compound; symmetry; case; method; remark; formation energy [eV]
BaAu₂Ga₂; I4/mmm; neutral H interstitial (Hᵢ), relative to the pure elements, supercell of 25 atoms; MACE-MPA-0 (machine-learned potential); -; 0.00
MgTiIrRh; F4̄3m; neutral Mg on the Ir site (Mg_{Ir}), relative to the pure elements, supercell of 32 atoms; DFT-r2SCAN; -; 2.50
Ti₄Al₅; I4/mmm; neutral He interstitial (Heᵢ), 27-atom simulation cell, Al-rich chemical potentials; DFT-r2SCAN; -; 2.42
LaBiAl₂O₆; R3; neutral missing O atom (v_{O}) (site 2 of 2), relative to the pure elements, supercell of 40 atoms; DFT-HSE06; -; 4.99
YPo; Fm3̄m; neutral missing Y atom (v_{Y}), 32-atom simulation cell, Y-rich chemical potentials; vdW-DF2; doubtful: it includes the strain energy of another functional's geometry; -1.07
Ta₄WC₂N₃; Cm; neutral missing Ta atom (v_{Ta}) (next to 3 C and 3 N), relative to the pure elements, supercell of 30 atoms; r2SCAN+D3(BJ)-ATM; -; 4.60
Y₂Cu₂Ga; C2/m; neutral Ga on the Y site (Ga_{Y}), relative to the pure elements, supercell of 35 atoms; DFT-PBEsol; -; 0.44
InAlNSb; P3m1; neutral Al on the In site (Al_{In}), relative to the pure elements, supercell of 36 atoms; MS-PBEl; doubtful: it includes the strain energy of another functional's geometry; -1.16
CuRhSiS4; Imma; neutral Si interstitial, 56-atom cell, from the pure elements; DFT (LDA); doubtful: it includes the strain energy of another functional's geometry; 2.21
Hf₆Al₂N; Fm3̄m; neutral missing N atom (v_{N}), relative to the pure elements, supercell of 36 atoms; r2SCAN+SOC; doubtful: it includes the strain energy of another functional's geometry; 3.42
SrAlSiN₃; P2₁; neutral Si on the Al site (Si_{Al}), relative to the pure elements, supercell of 48 atoms; DFT-r2SCAN; -; 3.12
In₂Ga₄AlAs₇; R3m; neutral In on the Al site (In_{Al}), relative to the pure elements, supercell of 56 atoms; MACE-MPA-0 (machine-learned potential); -; 0.56
Y₂AgGa₉; P4/mmm; neutral H interstitial (Hᵢ), relative to the pure elements, supercell of 24 atoms; DFT (LDA); doubtful: it includes the strain energy of another functional's geometry; 0.02
YHfGe; P4/nmm; neutral missing Hf atom (v_{Hf}), relative to the pure elements, supercell of 24 atoms; PET-OMat-S (machine-learned potential); -; 1.40
LiAlSe₂ (lithium aluminum selenide); I4̄2d; neutral missing Se atom (v_{Se}), relative to the pure elements, supercell of 32 atoms; DFT-r2SCAN; -; 3.65
CaMg₂Cu₂; I4/mmm; neutral Cu interstitial (Cuᵢ), relative to the pure elements, supercell of 25 atoms; optB88-vdW; doubtful: it includes the strain energy of another functional's geometry; 1.17
VAl₄O₇; Cmcm; neutral O interstitial (Oᵢ), relative to the pure elements, supercell of 24 atoms; DFT-HSE06; -; -1.90
HfZrO₂Se₂; Pmm2; neutral Hf on the Zr site (Hf_{Zr}), relative to the pure elements, supercell of 24 atoms; DFT-PBEsol; doubtful; -0.13
LaCuAuGe₂; I4̄m2; neutral Au on the La site (Au_{La}), relative to the pure elements, supercell of 25 atoms; DFT-HSE06; doubtful: it includes the strain energy of another functional's geometry; 4.95
Sc4InAlN6; Pmm2; neutral Sc-on-Al antisite, 48-atom cell, from the pure elements; DFT (LDA); doubtful: it includes the strain energy of another functional's geometry; -2.12
Ta₅Al₃; Fmmm; neutral missing Al atom (v_{Al}) (9-fold site), 32-atom simulation cell, Al-rich chemical potentials; DFT-PBEsol; -; 2.59
PdPS; P213; neutral S vacancy, 24-atom cell, from the pure elements; DFT-HSE06; doubtful: it includes the strain energy of another functional's geometry; 1.86
Rb₂PdF₂Cl₂; Pmm2; neutral missing Cl atom (v_{Cl}), relative to the pure elements, supercell of 28 atoms; r2SCAN+D3(BJ); -; 2.68
TiMn₁₂; C2/m; neutral missing Mn atom (v_{Mn}) (12-fold site), 26-atom simulation cell, Ti-rich chemical potentials; DFT-PBEsol; -; 1.90
Sc2Rh5AlB2; P4/mbm; neutral Rh vacancy (4-fold site), 40-atom cell, from the pure elements; SG4; doubtful: it includes the strain energy of another functional's geometry; 3.07
Y₂Pt₃AlSi₄; P4̄m2; neutral missing Pt atom (v_{Pt}) (4-fold site), relative to the pure elements, supercell of 30 atoms; DFT-r2SCAN; -; 3.29
MgScPd₆; P4/mmm; neutral missing Mg atom (v_{Mg}), relative to the pure elements, supercell of 32 atoms; BEEF-vdW; doubtful: it includes the strain energy of another functional's geometry; 2.84
Ti₂VAu; P4₂/mmc; neutral missing vanadium atom (Va_{V}), relative to the pure elements, supercell of 32 atoms; DFT-r2SCAN; doubtful; 1.20
AlSnS₂; R3̄m; neutral S on the Al site (S_{Al}), relative to the pure elements, supercell of 28 atoms; DFT-HSE06; doubtful: it includes the strain energy of another functional's geometry; 4.92
Y₂MnZrS₆; R3; neutral missing S atom (v_{S}) (site 2 of 2), relative to the pure elements, supercell of 30 atoms; MACE-MPA-0 (machine-learned potential); -; 2.99
Sr3NbTi2O9; P-3m1; neutral Ti-on-Sr antisite (site 2 of 2), 30-atom cell, from the pure elements; MACE-MPA-0 (machine-learned potential); -; 3.65
Cu₂GeSe₃ (copper germanium selenide); P31m; neutral missing Cu atom (v_{Cu}) (site 2 of 2), relative to the pure elements, supercell of 36 atoms; r2SCAN+SOC; doubtful: it includes the strain energy of another functional's geometry; 0.33